First-principles data

Formula; System; Theory; Shortest bond length between an N atom of the adsorbate and an Mo atom of the surface [Å]; Largest Si-N bond length change, adsorbed minus free molecule [Å]; Largest C-N bond length change, adsorbed minus free molecule [Å]; Largest C-H bond length change, adsorbed minus free molecule [Å]
SiMe3(NEt2) adsorbed on bare Mo(110); molecularly adsorbed at 0.89 per nm²; r2SCAN+rVV10; 2.62; 0.088; 0.034; 0.027